hybrid DFT (HSE06) gives a (100)-oriented film of V3Ga2 (around 10 Å in thickness) a density of states N(E) averaged over approximately E_F ± 0.2 eV of 0.501 states/eV per atom.
hybrid DFT (HSE06) predicts that a neutral Al antisite on the B site (Al_B) in GaAlBN3 (No. 9) (36-atom supercell) has a mean outward relaxation of the nearest neighbours around the defect of 0.196 Å and a maximum host-atom displacement of 0.219 Å.